At the r2SCAN level, CaAl2Se4 (1 0 0) in I422 (14.9 Å thick film) shows an ionization energy of 6.45 eV.